Simulation summary

Task: estimate the r2SCAN result for Mg2Ni (Fddd).
Answer: hyperbolic bandwidth 0.00 eV and average interband ε₂ between 800 and 2500 nm 29

Task: estimate the r2SCAN result for Sc3IrGa2 (P4/mmm).
Answer: hyperbolic bandwidth 0.00 eV and average interband ε₂ between 800 and 2500 nm 27